First-principles data

Task: estimate the RPBE ΔSCF on r²SCAN+rVV10 geometries result for a surface Co atom (bonded to H and 9 Co; level with the adsorbate-free surface's top heavy atom; one of 3 alike) beside reacted HBr (split into Br (on Co) and H (on Co)) on clean Co(0001) surface (adsorption density 1.19 nm⁻²) (remark: other products may be lower; about the mean of a spin-split line).
Answer: cobalt 2p3/2 core-electron binding energy shift (ΔCEBE) from the same level in the substrate -0.14 eV